Q: What does r2SCAN give for an In atom (neighbours O at 2.06, 2.07, 2.09 and 2.36 Å; H at 1.78 Å; nearest metal Zn at 2.97 Å; 1.78 Å from the defect) at an O vacancy holding two H (charge 0; as two H on metals; the missing O was bonded to 2 In and 2 Zn; nearest metals In at 1.9 Å, In at 2.2 Å, Zn at 2.3 Å, Zn at 2.3 Å and Ga at 3.4 Å) in low-density a-InGaZnO4 (ρ = 5.24 g/cm³) (remark: not checked against measurements; a learned potential made the glass; with the core hole its sign may differ)?
A: The initial-state contribution to the In 1s binding energy shift from the average over In atoms in the defect-free film is 0.10 eV and the In 1s binding energy shift in the initial-state approximation, relative to the same atom without the defect is 0.46 eV.

Task: estimate the r2SCAN result for an In atom (neighbours O at 2.06, 2.16 and 2.20 Å; H at 1.70 Å; nearest metal Zn at 3.02 Å; 1.7 Å from the defect) at an O vacancy holding two H (charge 0; as two H on metals; the missing O was bonded to 3 In and 1 Ga; nearest metals Ga at 1.8 Å, In at 2.3 Å, In at 2.7 Å, In at 2.7 Å and In at 3.4 Å) in amorphous multicomponent oxide with In, Ga and Zn cations in a mole ratio of 3:1:1 (remark: not checked against measurements; a learned potential made the glass; with the core hole its sign may differ).
Answer: initial-state contribution to the In 1s binding energy shift from the average over In atoms in the defect-free film 0.11 eV and In 1s binding energy shift in the initial-state approximation, relative to the same atom without the defect -0.40 eV